DFT results

[r2SCAN+rVV10] amorphous Al54Hf46 oxynitride with 21% N (remark: a learned potential made the glass): density = 6.684 g/cm³, Young's modulus = 162 GPa, mean coordination of the cations = 5.20, mean bond length = 1.987 Å, formation energy = -3.00 eV/atom
[r²SCAN] glassy B20Fe74Ta6 (remark: a learned potential made the glass): density = 8.271 g/cm³, mean bond length = 2.496 Å, formation energy = 0.0202 eV/atom
[r2SCAN+rVV10] Ge0.52Ti0.3Hf0.18O2 glass (remark: a learned potential made the glass): density = 4.808 g/cm³, Young's modulus = 80.1 GPa, mean coordination of the cations = 4.85, mean bond length = 1.888 Å, formation energy = -2.55 eV/atom
[r2SCAN+rVV10] As17S5Se78 glass (remark: a learned potential made the glass): density = 4.191 g/cm³, Young's modulus = 13.7 GPa, mean coordination = 2.17, mean bond length = 2.378 Å, formation energy = 0.0485 eV/atom